First-principles data

Task: estimate the r²SCAN with spin-orbit coupling result for Cs3Au3Bi2 (R-3m, No. 166) (temperature: 300, doping: 20).
Answer: electron m*_cond at n = 10²⁰ cm⁻³ and 300 K 0.75 m0, maximum n-type power factor at room temperature (τ = 10 fs) 12.9 μW/(cm K²), maximum n-type power factor along the best axis at room temperature (τ = 10 fs) 24.4 μW/(cm K²), inertial (conductivity) effective mass at room temperature with 10²⁰ holes/cm³ 0.86 m0, power factor S²σ at optimal hole doping at room temperature for a relaxation time of 10 fs 16.6 μW/(cm K²) and doping-optimized p-type power factor along the most favorable axis at room temperature for a 10 fs scattering time 20.7 μW/(cm K²)

Q: What does DFT-r2SCAN give for CaMg15Si8 (F-43m, No. 216) (temperature: 300, doping: 20)?
A: The electron m*_cond at n = 10²⁰ cm⁻³ and 300 K is 0.40 m0, the Fermi surface complexity factor at room temperature for an electron concentration of 10²⁰ cm⁻³ is 3.5, the maximum n-type power factor at room temperature (τ = 10 fs) is 10.2 μW/(cm K²), the maximum n-type power factor along the best axis at room temperature (τ = 10 fs) is 10.2 μW/(cm K²), the peak σS² along the most favorable axis relative to σS² along the least favorable axis at equal n-type doping (300 K) is 1.0 and the inertial (conductivity) effective mass at room temperature with 10²⁰ holes/cm³ is 0.47 m0.